ordered Rb0.5Na0.5TaO3 (space group P4/mmm) was studied in PBEsol, with HSE06's band energies, where its acoustic-phonon share of the inverse hole mobility 1/μh (nearest 5%) equals 10 %, its hole transport lifetime τtr equals 6 fs, its c-axis hole mobility (tetragonal, trigonal or hexagonal crystal) equals 5 cm2/V·s, its hole mobility along the highest-mobility axis (full matrix elements) equals 5 cm2/V·s, its magnitude of the Seebeck coefficient at a hole concentration of 10¹⁸ cm⁻³ in that model equals 710 uV/K and its valence-band DOS mass m*_DOS based on HSE06 band energies equals 7.73 m_e.
Within r²SCAN+rVV10, averaged at 300 K, MgGa2Se2S2 (space group R-3m) is found to have a mean hole effective mass mh* of 2.59 m_e.
The (001) face of AlICl2 (space group C2/m) was studied in r²SCAN+rVV10, where its E_vac − E_VBM equals 7.16 eV.
Within r²SCAN, Sc2NCl2 (space group P-3m1) is found to have a r2SCAN electron-phonon resistivity at 300 K in the lowest-resistivity direction of 26.76 μΩ-cm.